Formula & Symmetry & System & Method & Remark & Result \\
\hline
BaCaPb & Pnma & Sn substituting for Pb, 1 in 8 & r²SCAN & - & computed largest energy gap near the Fermi level 0.519 eV; computed energy gap between occupied and unoccupied states 0.519 eV \\
Cu$_{2}$Ag & Fd$\bar{3}$m, cubic & Ag$_\text{Cu}^{0}$, Cu-rich case, periodic cell with 48 atoms & r²SCAN & - & defect formation enthalpy ΔH$_{f}$ 0.2 eV \\
Ni$_{4}$RuTa & F$\bar{4}$3m, cubic & V$_\text{Ni}^{0}$, calculated in a cell of 24 atoms & GAM & - & density of states N(E) averaged over approximately E$_{F}$ ± 0.4 eV 1.304 states/eV per atom; spin polarization near the Fermi level -31.44 %; total magnetic moment per cell 6.329 μ_B; largest atomic spin magnetic moment 0.619 μ_B \\
Sn$_{2}$ZnSr (010) surface & P2$_{1}$/m, monoclinic & 9.0 Å thick film & r²SCAN & - & work function 3.8 eV \\
AlB2-type HfB2 & P6/mmm & (11-20) surface, 6.3 Å film & r²SCAN & - & mean nearest-neighbour distance 1.994 Å; height difference between the highest and lowest nuclei in the film 4.836 Å; shortest nearest-neighbor distance 1.746 Å \\
AlPd$_{5}$Mg$_{2}$ & Pbam, orthorhombic & - & r²SCAN & - & volume per atom 15 Å3/atom \\
GaZn$_{2}$Pd$_{4}$Mg & P4/mmm, tetragonal & - & r²SCAN+rVV10 & - & density of states N(E) averaged over approximately E$_{F}$ ± 0.4 eV 0.290 states/eV per atom \\
ZrS$_{2}$I$_{2}$ & P$\bar{1}$, triclinic & isolated sheet, number of layers: 2 & HSE06+D3 & - & cleavage energy 0.2 J m-2 \\
HgFeO (100) surface & C2/m, monoclinic & 4.3 Å thick film & MGGAC & - & largest atomic spin magnetic moment 3.486 μ_B \\
HgGaTeI & - & Ge substituting for Ga in a sheet, 1 in 9 & HISS & doubtful & electron affinity (EA) 4.3 eV \\
Cd$_{2}$GeAs$_{4}$ & Pnma, orthorhombic & - & PET-MAD-S 1.6 (machine-learned potential) & - & ΔH$_{f}$ -0.1 eV atom⁻¹ \\
TiMg$_{6}$O$_{8}$ & Fm$\bar{3}$m, cubic & H$_\text{i}^{0}$, 30-atom supercell, referenced to the pure elements & HSE06 & doubtful: it includes the strain energy of another functional's geometry & defect formation enthalpy ΔH$_{f}$ 1.6 eV \\
W$_{2}$TaB$_{4}$ & Immm, orthorhombic & H$_\text{i}^{0}$, calculated in a cell of 35 atoms & GGA-PBEsol & - & density of states N(E) averaged over approximately E$_{F}$ ± 0.4 eV 0.319 states/eV per atom \\
Ga$_{9}$TeSe$_{5}$S$_{3}$ & P31m, trigonal & close dopant pair & B1WC & doubtful: it includes the strain energy of another functional's geometry & defect pairing energy (negative when pairing is favourable) 0.094 eV \\
Rh3Co7 & P-6m2 & Zn substituting for Co (site 3 of 4), 14.3% Zn & HSEsol & doubtful: the run may have ended in a false, metastable or unconverged electronic or spin state & density of states N(E) averaged over approximately E$_{F}$ ± 0.4 eV 0.416 states/eV per atom; spin polarization near the Fermi level -32.85 %; total magnetic moment per cell 13.49 μ_B; largest atomic spin magnetic moment 2.182 μ_B \\
FeNb$_{2}$Ta$_{3}$ & Cmmm, orthorhombic & - & r²SCAN & - & volume per atom 17 Å3/atom \\
Cu6MnWSe8 & P-4m2 & neutral Se-on-Cu antisite (site 2 of 3), 32-atom cell & r²SCAN+rVV10 & - & total magnetic moment per cell 7 μ_B; largest atomic spin magnetic moment 3.852 μ_B \\
Cu$_{4}$Ca$_{2}$GeAs$_{3}$ & P$\bar{4}$m2, tetragonal & As$_\text{Cu}^{0}$ (site 1 of 3), 30-atom supercell, referenced to the pure elements & LDA & doubtful: it includes the strain energy of another functional's geometry & defect formation enthalpy ΔH$_{f}$ 1.6 eV \\
Ag$_{2}$KSbSe$_{4}$ & I$\bar{4}$2m, tetragonal & - & HSE06 & - & computed smallest direct gap 1.832 eV \\
TiCoNiZn & F-43m & (110) surface, 10.2 Å film & GGA-PBEsol & - & density of states N(E) averaged over approximately E$_{F}$ ± 0.2 eV 0.693 states/eV per atom \\
GaCu$_{8}$Y$_{3}$ & Cm, monoclinic & Pd$_\text{Cu}$ (site 2 of 4), site fraction 1/24 & GGA-PBEsol & - & energy of substitution -1.1 eV \\
OsBaF$_{6}$ & R$\bar{3}$m, rhombohedral & Pb$_\text{Ba}$, site fraction 1/4 & GGA-PBEsol & - & total magnetic moment per cell 8 μ_B; largest atomic spin magnetic moment 1.146 μ_B \\
Al$_{3}$IrSc$_{4}$ & Pmmm, orthorhombic & V$_\text{Al}^{0}$ (next to 6 Al and 8 Sc), calculated in a cell of 32 atoms & HISS & - & density of states N(E) averaged over approximately E$_{F}$ ± 0.4 eV 0.305 states/eV per atom \\
BiLaO$_{4}$ & - & (001)-oriented film, around 10 Å in thickness, indices relative to the ordered structure's axes, outermost O exchanged for S & r²SCAN & - & E$_{vac}$ − E$_{VBM}$ 6.1 eV \\